Simulation summary

| Formula | System | Method | Remark | Gallium-71 quadrupolar coupling C_Q [MHz] |
|---|---|---|---|---|
| Ga2O3 with an amorphous structure | Ga atom (bonded to 4 O at 1.81 to 1.88 Å), defect-free, quenched sample 7 | LAK on r2SCAN geometries | such values missed their lab check; a learned potential made the glass | -20.8 |